RPBE predicts that diffusion of the pair of substitutional S and a vacancy on Ni sites in bulk MnP-type NiSi (remark: not checked against measurements) has a migration activation energy of 1.83 eV. HSE gives a pair made of a vacant carbon site and a phosphorus substitutional on carbon in 4H-SiC (on the quasi-cubic site of C and the quasi-cubic site of C, net spin 0 μB at charge +3 and 1 μB at charge +2) (remark: the pair isn't bound at some charges; such values missed their lab check) a relaxation energy in charge state +3, from the equilibrium geometry of charge state +2 of 0.59 eV, a Huang–Rhys factor on the q = +3 potential energy surface, starting from the q = +2 structure of 14, an energy of the effective phonon mode at charge +3, 1D configuration coordinate for the +3/+2 transition of 38 meV, a relaxation energy in charge state +2, from the equilibrium geometry of charge state +3 of 0.56 eV, a Huang–Rhys factor on the q = +2 potential energy surface, starting from the q = +3 structure of 13 and an energy of the effective phonon mode at charge +2, 1D configuration coordinate for the +3/+2 transition of 39 meV.